First-principles data

Compound	Space group	System	Theory	Remark	Result
amorphous InGaO_x (In/Ga = 3/1)	-	In atom (neighbours O at 2.01, 2.12, 2.16 and 2.23 Å; H at 1.84 Å; nearest metal In at 3.29 Å; 1.84 Å from the defect) at an O vacancy holding two H (charge 0; as two H on metals; the missing O was bonded to 4 In; nearest metals In at 2.2 Å, In at 2.2 Å, In at 2.2 Å, In at 2.4 Å and In at 3.7 Å)	LAK ΔSCF on r²SCAN geometries	not checked against measurements; a learned potential made the glass	core-level In 3d binding-energy shift (relative to its element's mean in the defect-free film) 0.06 eV
Al(CH3)3I adsorbed on Al/Cu-terminated θ-CuAl2(101)	-	-	rev-vdW-DF2	-	shortest bond from adsorbate I to surface Al 2.71 Å; shortest bond from adsorbate I to surface Cu 2.87 Å; longest Al-C bond length within the adsorbate 2.01 Å; Al-I bond length within the adsorbate 2.97 Å
hexagonal GeO₂	-	Au at the Ge position (AuGe), Δμi = 0 for all elements, relative to the elemental phases	r²SCAN with HSE06 band edges	not checked against measurements	formation energy with Fermi level in mid gap 8.18 eV; most stable charge with Fermi level in mid gap -1 e
HfO2	Pca21	Al on Hf's site next to Ta on Hf's site, charge -1, spin 1/2, about C1 symmetry, nucleus: Hf with 7 O at 2.03 to 2.29 Å, 3.46 Å from the atom with the most spin	DD-PBE0 on HSE06 geometries	hardly checked against measurements for such a metal; the electron may be partly the host's own; the isotropic part lacks core polarization	isotropic ¹⁷⁷Hf hyperfine coupling a 8.91 MHz; axial ¹⁷⁷Hf hyperfine coupling b (A∥ = a + 2b) 0.34 MHz
V-doped SiGe (F-43m, 3.7×10²⁰ cm⁻³, 1.56% of Si sites substituted)	-	ordered alloy, periodically repeated neutral dopants, lattice constants fixed at the undoped r2SCAN values, no SOC	r2SCAN meta-GGA	not checked against measurements	mean energy of the majority-spin V d level in the valence band (above the valence band edge) -0.36 eV; bottom of the majority-spin V d level in the valence band (above the valence band edge) -0.49 eV; top of the majority-spin V d level in the valence band (above the valence band edge) -0.19 eV; filling of the majority-spin V d level in the valence band 99 %; share on V of the majority-spin V d level in the valence band 62 %
Ta₂AlC	P6₃/mmc	bound N–vacancy pair, with the vacancy on the Al site,, N coordinated by 3 Al and 2 Ta, vacancy formation energy included, N referenced to N₂ gas and removed Al to elemental Al	r²SCAN+rVV10 on rescaled r²SCAN geometries	not checked against measurements; a site further from the vacancy may bind it more	solution energy (without zero-point energy) 1.40 eV; solution energy (with zero-point energy from r2SCAN) 1.43 eV
monoclinic ZrO₂	P2₁/c	C-Nb pair (CO–NbZr), charge 0, spin 1/2, on the O site with 4 Zr at a mean 2.21 Å, about C1 symmetry, nucleus: O with 3 Zr at 2.15 to 2.27 Å and 1 Nb at 2.23 Å, 2.54 Å from the atom with the most spin	HSE06 hybrid DFT	this charge is never the stable one	net p spin on the atom (in its PAW sphere) 0.050 electrons
one hafnium atom on free-standing monolayer 1H-MoTe₂ with one molybdenum vacancy	-	-	r²SCAN+rVV10	this method missed its lab check	binding energy (at its deepest site, against the free atom, positive if bound) 11.31 eV; energy relative to bulk Hf (at its deepest site) -4.62 eV; energy relative to an adatom on the pristine sheet (at its deepest site) -9.17 eV
decomposition of surface-bound CH₃OH to surface-bound CH₃O and H on Ru(0001) with 2.9 coadsorbed CH₂CHCH₂ per nm²	-	periodic surface cell of 1.02 square nanometres	harmonic transition-state theory on RPBE//rev-vdW-DF2	-	log10 of the forward rate constant in s⁻¹ (200 °C) 2.9; log10 of the forward rate constant in s⁻¹ (300 °C) 4.3; log10 of the forward rate constant in s⁻¹ (400 °C) 5.3; log10 of the backward rate constant in s⁻¹ (300 °C, per site at unit coverages) 4.3
the reaction AlH(N(CH3)2)* → Al(N(CH3)2)* + H* on Al/Ru-terminated RuAl(110)	-	-	r²SCAN+rVV10//rev-vdW-DF2	the same calculation in rev-vdW-DF2 missed its lab check; the slab's lower magnetic state isn't used; the top lies below the separated reactants or products	activation barrier from the adsorbed reactant 0.07 eV
excess boron atom in a-Ta₄N₅	-	in one cell, at the most stable site, with nearby atoms N 1.46, Ta 2.15, Ta 2.22, Ta 2.29, Ta 2.30 Å away, without zero-point energy	r2SCAN meta-GGA	not checked against measurements; a learned potential made the glass	solution energy at the most stable site (per atom, from α-rhombohedral B) -0.58 eV
gas-phase ligand exchange Sc(Me-amd)Cp2 + AlH3 → ScHCp2 + AlH2(Me-amd)	-	Me-amd: N,N'-dimethylacetamidinate	PW6B95-D3(BJ)//ωB97X-D3(BJ)	not checked against measurements	reaction enthalpy at 298 K 0.7 kJ/mol
reaction 27 Mo2N(s) + Mo((CH3)3CN)2(N(CH3)2)2(g) → 12 Mo2C(s) + 31 MoN(s) + 15 H2(g)	-	-	rev-vdW-DF2	this method missed its lab check, putting depositions too far uphill	electronic reaction energy -6.20 eV; reaction free energy with each gas at 1 bar (200 °C) -15.53 eV; reaction free energy with each gas at 1 bar (300 °C) -16.76 eV; reaction free energy with each gas at 1 bar (400 °C) -17.99 eV
(101) surface of α-cristobalite SiO₂ with a single-silanol density of 4.9 nm⁻²	-	C atom (in C4H13MoN2O; bonded to 3 H and N; one of 4 alike) of the adsorbed product of the step O-Mo(NMe2)3* + H2O → O-Mo(NMe2)2(OH)* + HNMe2 (earlier: Mo(NMe2)4 binds at O-H and loses NMe2 as HNMe2), areal coverage of 0.61 per square nanometer	PBEsol ΔSCF on r²SCAN+rVV10 geometries	not checked against measurements; not fully relaxed in its magnetic state; the product may have lower forms	core-level C 1s binding-energy shift (relative to C bonded to 3 H and N in gaseous Mo(NMe2)4) 0.41 eV
gaseous Lu(OH)2	-	name: dihydroxolutetium	G0W0@ωB97X-D3(BJ)//ωB97X-D3(BJ)	not checked against measurements	binding energy of occupied level 1 (counted from the highest, with levels of like energy grouped) 6.2 eV; binding energy of occupied level 2 (counted from the highest, with levels of like energy grouped) 11.3 eV; binding energy of occupied level 3 (counted from the highest, with levels of like energy grouped) 11.5 eV; binding energy of occupied level 4 (counted from the highest, with levels of like energy grouped) 15.2 eV; binding energy of occupied level 5 (counted from the highest, with levels of like energy grouped) 15.4 eV; binding energy of occupied level 6 (counted from the highest, with levels of like energy grouped) 15.8 eV
zinc-blende Si₀.₅Ge₀.₅	F4̄3m	Cd at the Si position (CdSi), an ordered alloy, charge -1, spin 1/2, about Cs symmetry, nucleus: Ge with 4 Si at 2.39 to 2.40 Å, 3.79 Å from the atom with the most spin	HSE06 hybrid DFT	sensitive to the k-mesh; the isotropic part lacks core polarization	isotropic ⁷³Ge hyperfine coupling a -6.55 MHz; axial ⁷³Ge hyperfine coupling b (A∥ = a + 2b) -2.06 MHz
Sr,Nb-codoped polar orthorhombic ZrO₂ (Pca2₁) with 6.25% Sr and 12.5% Nb on the cation sites	-	mechanically free, single Zr₂₆Nb₄Sr₂O₆₄ SQS, monodomain, long axis as 1, polarization as 3, sign of P taken from the fluorite reference	r2SCAN meta-GGA	not checked against measurements	piezoelectric constant d33 -0.5 pm/V; piezoelectric constant d31 -9.2 pm/V; piezoelectric constant d32 -4.8 pm/V; piezoelectric constant d15 -4.3 pm/V; piezoelectric constant d24 14.9 pm/V; piezoelectric constant d33,f of a clamped film (along c) -4.04 pm/V
HCOOH(ad) → COOH(ad) + H(ad) on EtCp/Rh(111) (EtCp precoverage 1.9 × 10¹⁴ cm⁻²)	-	periodic surface cell of 1.57 square nanometres	rev-vdW-DF2	this method missed its lab check on clean surfaces' barriers; any barrier to entering the layer is left out	energy of the transition state relative to the gas-phase reactant -0.20 eV
bilayer of PtSSe (S-Pt-Se from the bottom) on GaS sliding from AbbA BaC to AbbA CbA stacking	-	stacking notation starts at the bottom, capitals mark anions, common in-plane lattice imposed on the layers	HSE06-D3(BJ) on r²SCAN+rVV10 geometries	not checked against measurements	change in the electrostatic potential step (vacuum above minus below) -88.4 mV; switchable 2D polarization (half the magnitude of the change in the vertical dipole per area) 0.392 pC/m
reactant-side complex (gas-phase protolysis, AlF₃ + PH₃ → Al(PH₂)F₂ + HF)	-	S = 0	ωB97X-D3(BJ)	-	entropy at 298 K and 1 bar relative to the separated reactants -133.1 J/(mol K); total Hirshfeld charge on the first reactant's atoms -0.37 e
W_Hf near the interface of monolayer WS₂ capped with amorphous HfO₂	-	5.7 Å from interface 1 in a-HfO₂, coordinated by 6 O	r²SCAN+rVV10	one site in one model; one charge is only metastable; the same calculation in HSE06 missed its lab check	transition level above valence band of monolayer WS2 (+1/0) 2.10 eV
uncovered MgO(100) surface	-	reaction WF6 → WF5* + F* (dissociative adsorption), 1.41 nm² simulation cell	r²SCAN+rVV10	this method missed its lab check on barriers	activation barrier (from the adsorbed state) 1.38 eV; transition-state energy (relative to the separated reactants) -0.92 eV; reverse barrier 2.32 eV
β-Si₃N₄	-	C-Ti pair (CSi–TiSi), μ_tot(q = +1) = 1 μB, μ_tot(q = 0) = 0 μB, q = +1 in a metastable atomic configuration	HISS	-	mass-weighted displacement ΔQ between the charge states (+1/0) 1.26 amu^½ Å; largest displacement of an atom between the charge states (+1/0) 0.11 Å
bare (101̄0) surface of AlN	-	band of the antisymmetric C-H stretch of CH3 bonded to N (the highest in wavenumber of 3 such; one mode per cell) at the reacting site after the step Hf(NMe2)4 → Hf(NMe2)3* + NMe2*, slab model with a cell area of 0.9 nm²	HSE06-D3(BJ)	not checked against measurements; this method's intensities are noisy here, and weak ones by twofold or more; the product may have lower forms	infrared intensity (per cell, field normal to the surface) 0.0 km/mol